We ran MACE-MPA-0 (machine-learned potential) on Sc2InGa3N6 (space group Cm) and found that its frequency of the lowest Γ-point optical mode (negative values denote imaginary frequencies) is -111.2 cm-1.